First-principles data

compound, space group, system, functional, result
Ag3SbSe4, I-42m, "neutral Ag vacancy, Ag-rich", r2SCAN+rVV10, formation energy E_f 0.58 eV
Sc₅Ti₄N₇, R-3m, -, "r2SCAN, for its lowest face", surface energy γ 1.47 J/m²; workfunction ϕ 3.19 eV
Ta₃Nb₅GaGe₇As₈, Pm, -, DFT (r2SCAN), calculated density 8.92 g/cm^3; energy relative to competing phases 23 meV per atom; cohesive energy Ec 5.02 eV/atom; electronic density of states at the Fermi level N(EF) 0.30 per eV per atom
(102) VRe₄B₃ surface, I4/mcm, -, DFT (PBEsol), work function 4.91 eV